Computed values

Sr2SnBiO6 (Fm-3m)
functional: DFT (LDA)
density of states within about 0.4 eV of the Fermi level: 0.105 states/eV per atom

triclinic Ca$_5$Sr$_4$Ba$_4$ (P$\bar{1}$), Sr$_\text{Ca}^{0}$ (next to 4 Ba and 8 Ca), 26-atom cell
functional: HSE12s
density of states within about 0.4 eV of the Fermi level: 1.221 states/eV per atom

hexagonal Rh$_6$ScAs$_4$ (P$\bar{6}$m2)
functional: MS1
density of states within about 0.4 eV of the Fermi level: 0.516 states/eV per atom

tetragonal AlRu$_2$Si (P4/mmm), Cu$_\text{Ru}$, 1 in 16
functional: DFT-r2SCAN
density of states within about 0.4 eV of the Fermi level: 0.262 states/eV per atom

TaPd (P4/nmm)
functional: LDA (VWN)
density of states within about 0.4 eV of the Fermi level: 0.628 states/eV per atom

VSnS4 (P21/c), neutral S-on-V antisite, 24-atom cell
functional: DFT-HSE06
density of states within about 0.4 eV of the Fermi level: 0.207 states/eV per atom
spin polarisation near the Fermi level: 17.12 %
net spin moment of the cell: 2.958 μB
largest spin moment on one atom: 1.611 μB

L21 Co$_2$MnGe, As$_\text{Mn}$, 25% As
functional: BLYP
density of states within about 0.4 eV of the Fermi level: 0.493 states/eV per atom
spin polarisation near the Fermi level: 13.40 %
net spin moment of the cell: 18.12 μB
largest spin moment on one atom: 3.178 μB

trigonal CrMoWC$_3$ (P3m1), V$_\text{Cr}^{0}$, 24-atom cell
functional: DFT-HSE06
remark: doubtful: the average over energy may be far from the value at the Fermi level itself, and can even change the other way
density of states within about 0.4 eV of the Fermi level: 0.198 states/eV per atom

tetragonal Sn$_2$BaGe$_2$ (I4/mmm), Ge$_\text{Sn}^{0}$, 25-atom cell
functional: DFT-HSE06
density of states within about 0.4 eV of the Fermi level: 0.332 states/eV per atom

hexagonal GaScMg (P6$_3$/mmc)
functional: HSE12s
density of states within about 0.4 eV of the Fermi level: 0.238 states/eV per atom

CaRhCoP2 (I-4m2)
functional: WC
density of states within about 0.4 eV of the Fermi level: 0.606 states/eV per atom
spin polarisation near the Fermi level: 5.95 %
largest spin moment on one atom: 0.671 μB

rhombohedral GaAgTe$_2$ (R3m), V$_\text{Ga}^{0}$, 28-atom cell
functional: DFT-HSE06
density of states within about 0.4 eV of the Fermi level: 0.301 states/eV per atom